DFT results

We ran PBEsol on a neutral interstitial Cu atom in AlI4Tl (No. 14) (supercell of 24 atoms) (remark: doubtful: the cell isn't fully relaxed) and found that its total spin magnetic moment of the cell is 0.333 μ_B and its highest spin moment of any atom is 0.042 μ_B.